Computed values

Task: estimate the r²SCAN result for a Zn atom (bonded to 4 O; 3.09 Å from the defect) at an O vacancy (charge 0; the missing O was bonded to 3 In; nearest metals In at 1.7 Å, In at 1.8 Å, In at 2.1 Å, Zn at 3.1 Å and In at 3.2 Å) in a-InGaZnO4 (remark: such values missed their lab check; a learned potential made the glass).
Answer: QCC C_Q for Zn-67 28.3 MHz and electric field gradient asymmetry parameter 0.64

Task: estimate the r2SCAN+rVV10 result for a full inhibitor layer of benzoic acid (bound by PhCOOH + OH* → C7H5O2* + H2O) on amorphous SiO2 film surface with an areal OH density of 4.1/nm² (1.45 nm² periodic slab, molecular surface concentration 3.4 nm⁻²) (remark: this method missed its lab check on layers' densities and losses; one patch of a glass that a learned potential made; the slab has a lower form).
Answer: total reaction energy of the layer divided by its number of molecules -0.06 eV and ΔEr of re-attaching the weakest-held molecule 0.08 eV

Task: estimate the PBEsol result for Ar migration by the interstitial mechanism in HfO2 (Pca21) (path: the lowest for long-range travel along one line, charge 0) (remark: not checked against measurements).
Answer: diffusion energy barrier 1.43 eV, pressure derivative of the migration barrier, dE_m/dP -0.8 Å^3, biaxial strain sensitivity of the activation energy for migration, (001) plane, tension positive 116 meV/% and strain sensitivity of the diffusion (migration) barrier, ∂Em/∂ε, uniaxial stress along [100], tension positive 57 meV/%

Q: What does CCSD(T)//PBE0-D3(BJ) give for the gas-phase reaction S(NMe2)2 → S(NMe2) + NMe2 (remark: not checked against measurements)?
A: The enthalpy of bond dissociation at 298 K is 207.5 kJ/mol.

Q: What does rev-vdW-DF2//r2SCAN+rVV10 give for the reaction benzotriazole → C6H4N3* + H* (by N-H scission) on amorphous Al2O3 film surface with an areal OH density of 7.2/nm² (supercell area of 1.11 nm²) (remark: r2SCAN+rVV10 missed its lab check on barriers; a higher saddle may lie on the way; includes a surface proton's move; one patch of a glass that a learned potential made; other bonds change too; the slab has a lower form)?
A: The ETS − EIS, with the adsorbed state as initial state (IS) is 0.63 eV.

Task: estimate the r2SCAN+rVV10 result for the reaction [C2H5O]* + MoO2Cl2 → Cl* + [C2H5O]MoO2Cl at a full inhibitor layer of ethanol (bound by EtOH → C2H5O* + ½ H2; 4.7 per nm²) on bare Cu(111) (1.48 nm² cell) (remark: not checked against measurements).
Answer: ΔE_rxn (separated reactants → adsorbed products) -1.49 eV and net reaction energy with reactants and products at infinite separation -0.61 eV

Q: What does PBEsol on HSE06 geometries give for copper on the titanium site in anatase (TiO2) (charge -2, spin 1/2, about C2v symmetry, nucleus: O with 2 Ti at 1.85 to 1.92 Å and 1 Cu at 1.98 Å, 1.98 Å from the atom with the most spin, mean of 2 alike)?
A: The ¹⁷O isotropic hyperfine coupling constant is -38.4 MHz, the anisotropic part b of the ¹⁷O hyperfine interaction (A∥ = a_iso + 2b) is -9.81 MHz, the oxygen-17 quadrupole coupling constant (QCC) is -2.32 MHz and the ∫(ρ↑ − ρ↓) dV over the atom's Voronoi cell is 0.061 electrons.

Q: What does rev-vdW-DF2 give for SiF2I2(ads) on Si-terminated WSi2(112), tetragonal phase (remark: this method missed its lab check)?
A: The adsorption energy ΔE_ads (exothermic negative) is -0.56 eV and the ΔE_form (ref. HF(g), SiH4(g), HI(g), H2(g)) is -4.31 eV.

Task: estimate the r²SCAN result for a freestanding 1.23 nm thick membrane with (111) surface orientation, made of CoSi2 (Fm-3m) (12 atomic layers thick, terminated on each side by Si 0.77 Å above the next Co plane before relaxation, ordered top-side H adsorption at 8.2×10¹⁴ atoms/cm²) (remark: not checked against measurements).
Answer: adsorption energy per H atom relative to ½ H2 (negative = bound, no ZPE) -0.35 eV

Task: estimate the RPBE//rev-vdW-DF2 result for *Ti(CH3) → *Ti(CH2) + *H on the N/Ti-terminated TiN(100) facet (remark: this method puts whole depositions too far uphill).
Answer: reaction energy with each species adsorbed separately 0.83 eV

Task: estimate the B3LYP-D4/C-PCM result for the aqueous cleavage of the Ge-O bond of GeH2(GeH3)-OH (a cluster model of germanium) by H2O2 (keeping its O-O bond) (associative pathway, 3 additional explicit waters, etchant concentration 1 mol/L) (remark: this method missed its lab check).
Answer: increase in Gibbs energy at 25 °C across the pair of points setting the barrier in ωB97M-V 93.0 kJ/mol

Q: What does r2SCAN+rVV10 give for the reaction N-[C3H7Cl2Si]* + HfCl4 → N-HfCl3* + [C3H7Cl2Si]Cl at a full inhibitor layer of trichloro(propyl)silane (bound by Si(nPr)Cl3 + H* → SiC3H7Cl2* + HCl; 2.6 per nm²) on amorphous Si3N4 with 4.3 NH2 and 4.3 NH per nm² (1.16 nm² cell) (remark: one patch of a glass that a learned potential made; the slab has a lower form)?
A: The q_Bader of the reacting N atom at the transition state is -1.79 e, the q_Bader of the reacting Si atom at the transition state is 2.87 e, the q_Bader of the reacting Hf atom at the transition state is 2.49 e and the q_Bader of the reacting Cl atom at the transition state is -0.72 e.

Q: What does HSE06 give for carbon on the oxygen site in HfZrO4 (Pc) (polar orthorhombic phase, Hf and Zr in alternate (001) planes, charge -1, spin 1/2, on the O site with 2 Hf and 2 Zr at a mean 2.19 Å, about C1 symmetry, nucleus: O with 2 Hf at 2.08 to 2.11 Å and 1 Zr at 2.14 Å, 4.27 Å from the atom with the most spin) (remark: this charge is never the stable one)?
A: The PAW-sphere p spin population of the atom is 0.013 electrons.

Q: What does ωB97M-V/SMD//B3LYP-D4 with no outer waters give for aqueous-phase C2H2N3⁻ (singlet; ligand, in any protonation state: 1,2,4-triazole)?
A: The IAO-derived charge q on the most negatively charged ligating atom is -0.59 e.

Task: estimate the RPBE on rev-vdW-DF2 geometries result for one In atom on a free-standing 1H-TaS2 sheet with an isolated Ta vacancy (remark: not checked against measurements; a trap on the path costs more to leave; the highest hop lies on one face, not in the crossing).
Answer: ΔE‡ for passage through the sheet, relative to the landing site 0.11 eV

Q: What does ωB97M-V/C-PCM//B3LYP-D4 give for the aqueous cleavage of the Si-O bond of Si(CH(CH3)2)(OH)2-OSiH3 (a cluster model of a low-k film or a silane's monolayer) by water (helped by H3PO4) (associative pathway, 3 additional explicit waters, etchant concentration 1 mol/L) (remark: this method missed its lab check; the change with temperature is unreliable)?
A: The decadic logarithm of the Eyring–Polanyi rate per bond in s⁻¹ at 80 °C with etchant at 1 mol dm⁻³ is -5.5 and the decadic logarithm of the Eyring–Polanyi rate per bond in s⁻¹ at 160 °C with etchant at 1 mol dm⁻³ is -4.2.